{"compound": "ZrVGe", "space_group": "I4/mmm, tetragonal", "method": "r2SCAN+rVV10", "maximum local magnetic moment [μ_B]": 1.20, "magnetization [T]": 0.00, "spin polarization ratio at the Fermi energy (absolute value) [%]": 0.00, "lowest energy among non-FM spin configurations, referenced to FM [meV per magnetic atom]": -41}
{"compound": "IrO2", "space_group": "Pa-3, cubic", "method": "r²SCAN", "maximum local magnetic moment [μ_B]": 0.28, "magnetization [T]": 0.25, "spin polarization ratio at the Fermi energy (absolute value) [%]": 22, "lowest energy among non-FM spin configurations, referenced to FM [meV per magnetic atom]": 12}
{"compound": "BaPr2NiO5", "space_group": "Immm", "method": "r²SCAN", "remark": "4f moments left out", "maximum local magnetic moment [μ_B]": 1.55, "magnetization [T]": 0.00, "lowest energy among non-FM spin configurations, referenced to FM [meV per magnetic atom]": -79}
{"compound": "Sc3Mg3In2", "space_group": "P4/mmm", "method": "r2SCAN+rVV10", "remark": "the magnetic order is undecided", "maximum local magnetic moment [μ_B]": 0.37, "magnetization [T]": 0.00, "spin polarization ratio at the Fermi energy (absolute value) [%]": 0.00, "lowest energy among non-FM spin configurations, referenced to FM [meV per magnetic atom]": -8}
{"compound": "Ba24Ge7ReO40", "space_group": "I-4m2, tetragonal", "method": "r2SCANh", "remark": "the magnetic order is undecided", "maximum local magnetic moment [μ_B]": 1.00, "magnetization [T]": 0.03}
{"compound": "TiCo4Ga3", "space_group": "Im-3m, cubic", "method": "r²SCAN", "maximum local magnetic moment [μ_B]": 0.88, "magnetization [T]": 0.00, "spin polarization ratio at the Fermi energy (absolute value) [%]": 0.00}
{"compound": "Sr3PrMg8(PO4)8", "space_group": "P1, triclinic", "method": "GGA-PBEsol", "remark": "4f moments left out; the magnetic order is undecided", "maximum local magnetic moment [μ_B]": 0.08, "magnetization [T]": 0.02}
{"compound": "BaFeIrAs2", "space_group": "I-4m2, tetragonal", "method": "r²SCAN", "maximum local magnetic moment [μ_B]": 2.87, "magnetization [T]": 0.00, "spin polarization ratio at the Fermi energy (absolute value) [%]": 0.00, "lowest energy among non-FM spin configurations, referenced to FM [meV per magnetic atom]": -230}
{"compound": "Sr2FePdO6", "space_group": "I4/m, tetragonal", "method": "r²SCAN", "maximum local magnetic moment [μ_B]": 2.98, "magnetization [T]": 0.00, "spin polarization ratio at the Fermi energy (absolute value) [%]": 0.00, "lowest energy among non-FM spin configurations, referenced to FM [meV per magnetic atom]": -15}
{"compound": "Ba3IrO5", "space_group": "Immm", "method": "r²SCAN", "maximum local magnetic moment [μ_B]": 0.31, "magnetization [T]": 0.00, "lowest energy among non-FM spin configurations, referenced to FM [meV per magnetic atom]": -26}
{"compound": "Ca4FeZr4Ge7O28", "space_group": "P1, triclinic", "method": "r²SCAN", "remark": "the magnetic order is undecided", "maximum local magnetic moment [μ_B]": 2.92, "magnetization [T]": 0.08, "lowest energy among non-FM spin configurations, referenced to FM [meV per magnetic atom]": 0.0}
{"compound": "Fe2BeSi", "space_group": "I4/mmm", "method": "r²SCAN", "maximum local magnetic moment [μ_B]": 1.57, "magnetization [T]": 0.00, "spin polarization ratio at the Fermi energy (absolute value) [%]": 0.00, "lowest energy among non-FM spin configurations, referenced to FM [meV per magnetic atom]": -35}
{"compound": "MnRh3", "space_group": "Pm-3m, cubic", "method": "r2SCAN+rVV10", "maximum local magnetic moment [μ_B]": 3.67, "magnetization [T]": 0.00, "spin polarization ratio at the Fermi energy (absolute value) [%]": 0.00, "lowest energy among non-FM spin configurations, referenced to FM [meV per magnetic atom]": -129}
{"compound": "Ti5Ga3", "space_group": "I4/mcm, tetragonal", "method": "r²SCAN", "remark": "the magnetic order is undecided", "maximum local magnetic moment [μ_B]": 0.74, "magnetization [T]": 0.00, "spin polarization ratio at the Fermi energy (absolute value) [%]": 0.00, "lowest energy among non-FM spin configurations, referenced to FM [meV per magnetic atom]": -1}
{"compound": "Ag8MnGa7O16", "space_group": "C2/m", "method": "HSE", "maximum local magnetic moment [μ_B]": 3.37, "magnetization [T]": 0.12}
{"compound": "La27MnIr17", "space_group": "P1, triclinic", "method": "r²SCAN", "remark": "the magnetic order is undecided", "maximum local magnetic moment [μ_B]": 3.85, "magnetization [T]": 0.02, "spin polarization ratio at the Fermi energy (absolute value) [%]": 11, "lowest energy among non-FM spin configurations, referenced to FM [meV per magnetic atom]": 3}
{"compound": "Ba16Zr3Ti12MoO48", "space_group": "Cm, monoclinic", "method": "r²SCAN", "maximum local magnetic moment [μ_B]": 0.92, "magnetization [T]": 0.00, "lowest energy among non-FM spin configurations, referenced to FM [meV per magnetic atom]": -3}
{"compound": "Cr6CN2", "space_group": "P-31m, trigonal", "method": "r²SCAN", "maximum local magnetic moment [μ_B]": 1.93, "magnetization [T]": 0.00, "spin polarization ratio at the Fermi energy (absolute value) [%]": 0.00, "lowest energy among non-FM spin configurations, referenced to FM [meV per magnetic atom]": -181}
{"compound": "Ba15AgSn8Te24", "space_group": "P1, triclinic", "method": "HSEsol", "remark": "the magnetic order is undecided", "maximum local magnetic moment [μ_B]": 0.14, "magnetization [T]": 0.01}
{"compound": "Hf7Sn8NbF48", "space_group": "I4/mmm, tetragonal", "method": "r2SCAN0", "remark": "the magnetic order is undecided", "maximum local magnetic moment [μ_B]": 0.46, "magnetization [T]": 0.01}
{"compound": "AgGe2Si21O48", "space_group": "P1, triclinic", "method": "r²SCAN", "remark": "the magnetic order is undecided", "maximum local magnetic moment [μ_B]": 0.80, "magnetization [T]": 0.04, "lowest energy among non-FM spin configurations, referenced to FM [meV per magnetic atom]": 0.0}
{"compound": "Y16NiW7O48", "space_group": "P1, triclinic", "method": "r²SCAN", "remark": "the magnetic order is undecided", "maximum local magnetic moment [μ_B]": 0.62, "magnetization [T]": 0.03, "lowest energy among non-FM spin configurations, referenced to FM [meV per magnetic atom]": 0.0}
{"compound": "U2NiC3", "space_group": "Pnma, orthorhombic", "method": "r²SCAN", "maximum local magnetic moment [μ_B]": 1.28, "magnetization [T]": 0.00, "spin polarization ratio at the Fermi energy (absolute value) [%]": 0.00, "lowest energy among non-FM spin configurations, referenced to FM [meV per magnetic atom]": -27}
{"compound": "Sc2Nb3Si3", "space_group": "P6_3/mcm, hexagonal", "method": "r²SCAN", "remark": "the magnetic order is undecided", "maximum local magnetic moment [μ_B]": 0.15, "magnetization [T]": 0.10, "spin polarization ratio at the Fermi energy (absolute value) [%]": 31, "lowest energy among non-FM spin configurations, referenced to FM [meV per magnetic atom]": 2.1}